Q: What does hybrid DFT (HSE06) give for defect complex V_O + 2 H near the heterointerface of an amorphous HfO2 film on amorphous SiO2 (a-HfO2 side of interface 1, d = 2.0 Å) (remark: one site in one model; this method missed its lab check)?
A: The isotropic 177Hf hyperfine splitting constant of the atom bearing the most spin density, in the +1 charge state is 214.6 MHz.